According to PBEsol, the band of the O-C stretch of CH3 bonded to O (mixed with the Hf-O stretch of O bonded to C and Hf; the higher in wavenumber of 2 such; one mode per cell) at the reacting site after the step O-Hf(OMe)3* + H2S → O-Hf(OMe)2(SH)* + MeOH (earlier: Hf(OMe)4 monomer binds at O-H and loses OMe as MeOH) on alpha-cristobalite SiO2 (101) surface carrying 4.9 × 10¹⁴ single silanols/cm² (1.6 nm² cell) (remark: not checked against measurements; the product may have lower forms; rough, from few k-points) has an infrared intensity (per cell, summed over both in-plane directions) of 250 km/mol.